First-principles data

Crystal; Space group; Case; Theory; Remark; γ_surf [J m-2]
VNb3N4(11-20) slab; P3m1; 6.2-Å-thick slab; DFT-HSE06; doubtful: it includes the strain energy of another functional's geometry; 1.24
IrNaS2(11-20) slab; P-3m1; 7.3-Å-thick slab; DFT (LDA); doubtful: it includes the strain energy of another functional's geometry; 1.41
NiZrHf2(110) slab; P4/mmm; 8.9-Å-thick slab; DFT-PBEsol; -; 1.83
K2RbCl3(010) slab; Immm; 6.4-Å-thick slab; DFT-PBEsol; -; 0.12
BiY4Mg3(10-10) slab; R-3m; 7.7-Å-thick slab; WC; doubtful: it includes the strain energy of another functional's geometry; 1.16
Mg5CaP4(11-20) slab; P-3m1; 8.4-Å-thick slab; DFT-PBEsol; -; 0.97
Ti2W; I4/mmm; (110) surface, 9.0 Å film; optB88-vdW; doubtful: it includes the strain energy of another functional's geometry; 2.20
CaSr2BN3(110) slab; P4/mmm; 5.2-Å-thick slab; DFT-PBEsol; -; 0.54
Ba2Si3O8(001) slab; P2_1/c; 13.9-Å-thick slab; DFT-HSE06; -; 1.09
Sc6Sn2O; P-3m1; (0001) surface, 5.1 Å film; DFT-HSE06; doubtful: it includes the strain energy of another functional's geometry; 1.22
Co2Cu2Al; R-3m; (10-11) surface, 4.4 Å film; EAM (force field); -; 1.75
La3Co; Pnma; (100) surface, 10.4 Å film; DFT-HSE06; doubtful: it includes the strain energy of another functional's geometry; 0.87
VTi3C3N; R3m; (11-20) surface, 6.0 Å film; DFT (LDA); doubtful: it includes the strain energy of another functional's geometry; 3.79
TlY2CsSe4(11-20) slab; P-6m2; 10.3-Å-thick slab; optPBE-vdW; doubtful: it includes the strain energy of another functional's geometry; 0.61
CoNi3; P4/mmm; (110) surface, 6.9 Å film; DFT-PBEsol; -; 2.73
CdPb2Te3(001) slab; Immm; 6.6-Å-thick slab; DFT-HSE06; doubtful: it includes the strain energy of another functional's geometry; 0.46